At the AM05 level, Pb substituting for In in In2Si2O7 (Fd-3m) (1 in 8) (remark: doubtful: it includes the strain energy of another functional's geometry) shows a substitution energy of 2.6 eV.

According to r2SCAN, Au-site Pt (site 2 of 3) in Sr<sub>2</sub>Au<sub>4</sub>InSn<sub>3</sub> (C222, #21) (1 of 12 replaced) has a substitution energy of -0.5 eV.

According to HSE06, Sn-site Si in AuCu<sub>4</sub>Sn (F-43m, #216) (1 of 4 replaced) has a substitution energy of 0.6 eV.

According to r2SCAN, W-site Re in WMo<sub>2</sub>Cr (P4mm, #99) (1 of 8 replaced) has a substitution energy of 0.0 eV.

According to PET-OMAD-S+D3(BJ) (machine-learned potential), Ga-site Ge (site 1 of 3) in In<sub>3</sub>Ga<sub>3</sub>Al<sub>2</sub>Sb<sub>8</sub> (Cm, #8) (1 of 9 replaced) has a substitution energy of 0.6 eV.

According to rev-vdW-DF2, Ca-site Mg (8-fold site) in Ca<sub>2</sub>Ir<sub>2</sub>GaSi (P4mm, #99) (1 of 8 replaced) (remark: doubtful: it includes the strain energy of another functional's geometry) has a substitution energy of 0.8 eV.

At the PBEsol level, Ti-site Ag in eta-Ti<sub>3</sub>Cu<sub>3</sub>O (1 of 12 replaced) shows a substitution energy of 1.7 eV.

At the PET-OMat-S (machine-learned potential) level, Mo-site W in MgMoIr<sub>2</sub> (P4/mmm, #123) (1 of 8 replaced) shows a substitution energy of -0.1 eV.

At the r2SCAN level, Si-site Au in Fe<sub>5</sub>Si<sub>3</sub> (P6<sub>3</sub>/mcm, #193) (1 of 12 replaced) shows a substitution energy of 2.0 eV.

At the HSE06 level, Mo-site Pb in TiMo<sub>2</sub>AlC<sub>2</sub> (P6<sub>3</sub>/mmc, #194) (1 of 16 replaced) shows a substitution energy of 5.6 eV.

According to r2SCAN, In-site Sn (site 2 of 3) in BiIn<sub>3</sub>Se<sub>6</sub> (P2<sub>1</sub>/m, #11) (1 of 12 replaced) has a substitution energy of 1.0 eV.

At the r²SCAN-L level, Ti-site Ta (site 1 of 3) in Ti<sub>5</sub>Ge (C2/m, #12) (1 of 30 replaced) (remark: doubtful: it includes the strain energy of another functional's geometry) shows a substitution energy of 0.5 eV.

At the MS-PBEl level, Ba-site Y in Ba<sub>2</sub>SrMgO (P4/mmm, #123) (1 of 12 replaced) (remark: doubtful: it includes the strain energy of another functional's geometry) shows a substitution energy of -0.3 eV.

At the PBEsol level, In substituting for Sn (InSn) in Cu2HgSnSSe3 (Cm) (1-in-4 replacement) shows a substitution energy of -0.3 eV.

According to PBEsol, Ge substituting for Ga (site 4 of 6) in Ga6N3As2Sb (Cm) (1 in 18) has a substitution energy of 0.4 eV.

According to PBEsol, Au-site Hg in AuCuIn<sub>2</sub>Te<sub>4</sub> (I-42m, #121) (1 of 5 replaced) (remark: doubtful) has a substitution energy of 0.0 eV.